* SiBCN glass (H atomic fraction 8%, model stoichiometry Si28B24N54C8H10), one NH3 molecule, at one cell's bottleneck, in a ring of 6 Si, 3 B, 2 C and 7 N atoms, centred 1.44 Å from the nearest atom of the undisturbed glass, closest contact N to H 1.99 Å, at the transition state: r2SCAN+rVV10 (remark: the glass is a bond-switching model; for the intact gas, which may also react with the glass) rigid-host harmonic ω_max of the guest 3580 cm-1, harmonic wavenumber ν̃ of the 2nd highest guest mode in a rigid glass matrix 3500 cm-1, harmonic vibrational frequency of the guest's 3rd highest mode with the glass atoms frozen 3340 cm-1, 4th highest harmonic vibrational wavenumber of the guest in the rigid glass 1640 cm-1, 5th highest harmonic vibrational wavenumber of the guest in the rigid glass 1590 cm-1, 6th highest harmonic vibrational wavenumber of the guest in the rigid glass 1070 cm-1
* alpha-quartz germania, Al_Ge, most stable geometry for each charge state: HSE06 (remark: the supercell may bias an open shell's anisotropy; not checked against measurements) (+1/0) charge transition level above the VBM at -1.5% hydrostatic volume change 0.533 eV, (+1/0) charge transition level above the VBM at +1.5% hydrostatic volume change 0.534 eV, thermodynamic transition level ε(+1/0) relative to the valence band maximum under -2% biaxial strain in the (001) plane 0.543 eV, thermodynamic transition level ε(+1/0) relative to the valence band maximum under +2% biaxial strain in the (001) plane 0.521 eV, defect level E(+1/0) − E_v in the most stable orientation, uniaxially stressed along [100] to -1% strain 0.531 eV, defect level E(+1/0) − E_v in the most stable orientation, uniaxially stressed along [100] to +1% strain 0.526 eV
* Mo(111) with adsorbed SiBr2: rev-vdW-DF2 (remark: this method missed its lab check on binding energies) G_ads (harmonic), 10 Pa, 200 °C -2.40 eV, G_ads (harmonic), 10 Pa, 300 °C -2.14 eV, G_ads (harmonic), 10 Pa, 400 °C -1.89 eV
* a-In–Ga–Zn–O with cation ratio In:Ga:Zn = 2:1:1, O atom (bonded to 2 In and 1 Ga; 3.74 Å from the defect) at interstitial H (charge -1; as H on metal; nearest metals Ga at 1.9 Å, In at 2.0 Å, Zn at 2.5 Å, In at 3.0 Å and In at 3.1 Å): HSE06 on r2SCAN geometries (remark: such values missed their lab check; a learned potential made the glass; usually not the lowest form at this charge) C_Q(¹⁷O) 4.38 MHz
* Si-doped rutile TiO2 (1 Si replacing Ti in 8 formula units), monoclinic Cm structure, constrained to the IrO2 lattice in the (110) film plane: r2SCAN+rVV10 (remark: not checked against measurements; for one orientation of the dopants) deformation energy vs. the unstressed lattice 201.3 meV per formula unit, average in-plane stress (tensile positive) 11.1 GPa, in-plane misfit strain from the basal lattice constant (tensile positive) -1.44 %, in-plane epitaxial strain applied through c (positive for tension) 8.20 %
* C adatom on free-standing monolayer phosphorene: HSE06 stable defect charge q (E_F = midgap) 0.00 e, maximum stable defect charge q_max 0.00 e, most negative stable charge state -1 e
* MgO (Fm-3m), vacancy of Mg, charge +1, spin 3/2, about C2v symmetry, nucleus: Mg with 6 O at 2.06 to 2.13 Å, 2.12 Å from the atom with the most spin, mean of 2 alike: PBEsol on HSE06 geometries (remark: HSE06, which gave the structure, may spread the hole too far; the isotropic part lacks core polarization) ²⁵Mg Fermi contact term a_iso 1.23 MHz, magnesium-25 anisotropic HFCC b defined by A∥ = a_iso + 2b 0.07 MHz
* oxygen interstitial in a-Ga2O3, charge -2, as an oxide ion, with O bonded to Ga at 1.97 Å, Ga at 2.02 Å, Ga at 2.03 Å, Ga at 2.12 Å: r2SCAN (remark: a learned potential made the glass) highest local vibrational mode frequency of the defect (harmonic, frozen host) 539 cm-1, Bader charge on that O atom -1.33 e